Computed values

compound & space group & case & theory & electron affinity [eV] \\
\hline
(112) orthorhombic ScAsO$_4$ surface & Cmcm & outermost layer O, subsurface O, from the bulk band edges & DFT (r2SCAN) & 4.1 \\
(010) orthorhombic Cd$_3$TeSe$_2$ surface & Fdd2 & outermost layer Se, subsurface Cd$_2$Te, from the bulk band edges & hybrid DFT (HSE06) & 4.6 \\
(11$\bar{1}$) monoclinic LiCoF$_4$ surface & P2$_1$/c & outermost layer F, subsurface LiCoF$_2$, from the bulk band edges & r2SCAN+U & 7.0 \\
(11$\bar{3}$) monoclinic NaLa$_2$IrO$_6$ surface & P2$_1$/c & outermost layer O, subsurface 2 O, from the bulk band edges & DFT (r2SCAN) & 4.0 \\
(11$\bar{1}$) monoclinic BaGe$_2$F$_6$ surface & C2/c & outermost layer F, subsurface Ge (out of GeF), F (out of GeF), F and Ge, from the bulk band edges & hybrid DFT (HSE06) & 1.7 \\
(001) monoclinic Ca$_3$AlN$_3$ surface & P2$_1$/c & outermost layer Ca, subsurface N, from the bulk band edges & DFT (r2SCAN) & -0.3 \\
(001) orthorhombic CsPbBr$_3$ surface & Pnma & outermost layer Br, subsurface Cs, from the bulk band edges & hybrid DFT (HSE06) & 2.7 \\
(110) monoclinic ZrSi$_2$O$_6$ surface & C2/c & outermost layer O, subsurface ZrO, from the bulk band edges & DFT (r2SCAN) & 1.8 \\
(110) tetragonal MnTi$_2$O$_4$ surface & I4$_1$/a & outermost layer half a plane of Mn, subsurface O, from the bulk band edges & r2SCAN+U & 3.2 \\
BaSrLaBiO6 & P-1 & (1-12) surface, ending in 2 O over O, from the bulk band edges & DFT (r2SCAN) & 3.3 \\
(11$\bar{2}$0) hexagonal YAlCO surface & P6$_3$mc & outermost layer YAlCO, subsurface YAlCO, from the bulk band edges & DFT (r2SCAN) & 1.9 \\
(111) monoclinic Ag$_2$CdSiTeS$_3$ surface & Cm & outermost layer Ag, subsurface S, from the bulk band edges & hybrid DFT (HSE06) & 4.3 \\
(001) tetragonal Ba$_4$P$_2$O surface & I4/mmm & outermost layer Ba, subsurface P, from the bulk band edges & r2SCAN+rVV10 & 2.2 \\
(001) chalcopyrite MgGeSb$_2$ surface & - & outermost layer half a plane of Sb, subsurface MgGe, from the bulk band edges & r2SCAN+rVV10 & 4.1 \\
(001) monoclinic Ag$_3$MgF$_6$ surface & P2$_1$/c & outermost layer 2 F, subsurface AgMg, from the bulk band edges & DFT (r2SCAN) & 6.1 \\
(101) tetragonal MnAlSi surface & I4mm & outermost layer Si, subsurface Mn, from the bulk band edges & hybrid DFT (HSE06) & 3.2 \\